AuSb4 (space group P21/c) by r2SCAN+rVV10 -> mean imaginary part of the interband dielectric function from 800 to 2500 nm 36